Computed values

We ran r2SCAN on HfMgSb (P4/nmm) and found that its magnitude of the Hf quadrupole coupling constant is 866 MHz, its Hf NQR frequency ν_NQR (highest line) is 186 MHz, its main component Vzz of the EFG tensor at Sb is -6.87 ×10²¹ V/m², its (Vxx − Vyy)/Vzz at the Sb site is 0.00, its magnitude of the Sb quadrupole coupling constant is 90.2 MHz and its Sb NQR frequency ν_NQR (highest line) is 27.1 MHz.
We ran r²SCAN+rVV10 on AcNaRb2Br6 (P2_1/c) and found that its magnitude of the Na quadrupole coupling constant is 0.442 MHz, its Na NQR frequency ν_NQR (highest line) is 0.242 MHz, its main component Vzz of the EFG tensor at Ac is 2.92 ×10²¹ V/m² and its (Vxx − Vyy)/Vzz at the Ac site is 0.47.
We ran r2SCAN on IrLiRb2H6 (P-3m1) and found that its magnitude of the Li quadrupole coupling constant is 0.306 MHz, its Li NQR frequency ν_NQR (highest line) is 0.153 MHz, its main component Vzz of the EFG tensor at H is 1.14 ×10²¹ V/m², its (Vxx − Vyy)/Vzz at the H site is 0.11, its magnitude of the H quadrupole coupling constant is 0.079 MHz and its H NQR frequency ν_NQR (highest line) is 0.062 MHz.
When TiHf2B2 (Immm) is calculated with r2SCAN, the magnitude of the Ti quadrupole coupling constant is 39.6 MHz, the Ti NQR frequency ν_NQR (highest line) is 8.11 MHz, the main component Vzz of the EFG tensor at B is -0.48 ×10²¹ V/m², the (Vxx − Vyy)/Vzz at the B site is 0.93, the magnitude of the B quadrupole coupling constant is 0.472 MHz and the B NQR frequency ν_NQR (highest line) is 0.267 MHz.
We ran r2SCAN on NiTi2B2 (Cmmm) and found that its magnitude of the Ni quadrupole coupling constant is 12.5 MHz, its Ni NQR frequency ν_NQR (highest line) is 6.26 MHz, its main component Vzz of the EFG tensor at B is 0.18 ×10²¹ V/m², its (Vxx − Vyy)/Vzz at the B site is 0.49, its magnitude of the B quadrupole coupling constant is 0.175 MHz and its B NQR frequency ν_NQR (highest line) is 0.091 MHz.
We ran r2SCAN on AlZn2Ni (P6_3/mmc) and found that its magnitude of the Zn quadrupole coupling constant is 7.83 MHz, its Zn NQR frequency ν_NQR (highest line) is 2.35 MHz, its main component Vzz of the EFG tensor at Al is 5.10 ×10²¹ V/m², its (Vxx − Vyy)/Vzz at the Al site is 0.00, its magnitude of the Al quadrupole coupling constant is 18.1 MHz and its Al NQR frequency ν_NQR (highest line) is 5.42 MHz.
We ran r²SCAN+rVV10 on GaSr4Sb4 (P4_2/nmc) and found that its magnitude of the Ga quadrupole coupling constant is 2.48 MHz, its Ga NQR frequency ν_NQR (highest line) is 1.24 MHz, its main component Vzz of the EFG tensor at Sb is 22.8 ×10²¹ V/m², its (Vxx − Vyy)/Vzz at the Sb site is 0.13, its magnitude of the Sb quadrupole coupling constant is 299 MHz and its Sb NQR frequency ν_NQR (highest line) is 89.3 MHz.
We ran r2SCAN on Al3AuRhNiZr3 (P-6) and found that its magnitude of the Ni quadrupole coupling constant is 9.36 MHz, its Ni NQR frequency ν_NQR (highest line) is 4.68 MHz, its main component Vzz of the EFG tensor at Rh is 17.4 ×10²¹ V/m², its (Vxx − Vyy)/Vzz at the Rh site is 0.00, its main component Vzz of the EFG tensor at Al is -0.83 ×10²¹ V/m² and its (Vxx − Vyy)/Vzz at the Al site is 0.50.
We ran r2SCAN on Sn6V6Sc (P6/mmm) and found that its magnitude of the V quadrupole coupling constant is 8.14 MHz and its V NQR frequency ν_NQR (highest line) is 1.59 MHz.
When Ti8GeBi2 (C2/m) is calculated with r2SCAN, the magnitude of the Bi quadrupole coupling constant is 83.7 MHz and the Bi NQR frequency ν_NQR (highest line) is 12.9 MHz.
When Ga2InSr8 (C2/m) is calculated with r2SCAN, the magnitude of the Ga quadrupole coupling constant is 15.6 MHz and the Ga NQR frequency ν_NQR (highest line) is 8.50 MHz.
We ran r2SCAN on Al3NiCo2Zr3 (P-62m) and found that its magnitude of the Co quadrupole coupling constant is 104 MHz, its Co NQR frequency ν_NQR (highest line) is 22.3 MHz, its main component Vzz of the EFG tensor at Ni is 3.23 ×10²¹ V/m², its (Vxx − Vyy)/Vzz at the Ni site is 0.00, its magnitude of the Ni quadrupole coupling constant is 12.6 MHz and its Ni NQR frequency ν_NQR (highest line) is 6.32 MHz.